AuInN2Ti4 in #187
functional: SG4
mean density of states in a window of roughly ±0.4 eV centred on E_F: 0.530 states/eV per atom

W2Co3Cu2Ni in C2
functional: LAK
remark: doubtful: it includes the strain energy of another functional's geometry
E_f: 0.41 eV atom⁻¹

BaP2O4H4 in Ccce, Cl substituting for O, 1 in 16
functional: LDA
remark: doubtful: it includes the strain energy of another functional's geometry
ΔE_sub: 3.90 eV

CoF5Y in #15
functional: r2SCAN
a: 8.956 Å
b lattice parameter: 6.666 Å
c lattice constant: 7.492 Å

HgGa4As4S in R3m, (11-20) surface, 6.0 Å film
functional: HSE06
average nearest-neighbour interatomic distance: 2.411 Å
slab thickness between the outermost nuclei: 4.507 Å
closest atom–atom distance: 2.218 Å

A15 iron
functional: r2SCAN+rVV10
magnetic moment: 2.68 μB/atom
measured: Fe (bcc, Im-3m): saturation moment per atom 2.219 μB (extrapolated to 0 K)

Fe4Pt3Ni in P4/mmm, Cu substituting for Pt (site 2 of 2), 16.7% Cu
functional: SCAN+rVV10
mean density of states in a window of roughly ±0.4 eV centred on E_F: 0.650 states/eV per atom
spin polarisation near the Fermi level: -55.95 %
net μ_spin per cell: 27.93 Bohr magnetons
maximum spin magnetic moment on a single atom: 3.183 Bohr magnetons

Bi2CaO4 (010) in #43, slab thickness = 8.9 Å
functional: HSE06
valence band maximum below the vacuum level: 5.49 eV

TaMo6 in I4/mmm, (100) surface, 4.7 Å film
functional: PBEsol
mean density of states in a window of roughly ±0.2 eV centred on E_F: 1.146 states/eV per atom

Ca2Pd3Ga in R-3m, Ta substituting for Ca, 25% Ta
functional: r2SCAN
a: 5.528 Å
c lattice constant: 12.25 Å
average nearest-neighbor distance at the 16-coordinate dopant site: 3.143 Å
relative change in volume per atom: -3.886 %

Al2GaP2Sb (010) in #8, slab thickness = 6.0 Å
functional: PBEsol
EA: 5.10 eV

Al4Ni2TiZn in #139, vanadium substituting for Ti, 1/4 substitution
functional: r2SCAN
ΔE_sub: 0.53 eV

Al2Br3P3Si2 in #157, nanosheet, 4-layer slab
functional: r2SCAN+D3(BJ)
remark: doubtful
valence band maximum below the vacuum level: 6.37 eV

Ba3Cu2Si4 in #12, neutral V(Si) center (next to 2 Cu and 1 Si), 27-atom host supercell
functional: r2SCAN
mean density of states in a window of roughly ±0.4 eV centred on E_F: 0.483 states/eV per atom

KRb2Tl3I6 in C2/m
functional: TPSS
atomic volume: 48.3 Å^3/atom

AuCo4Na3O8 in #44
functional: r2SCAN+rVV10
remark: doubtful: it includes the strain energy of another functional's geometry
energy relative to the composition-weighted average of AuCoO2 and NaCoO2 in their P63/mmc forms: 52.55 meV per atom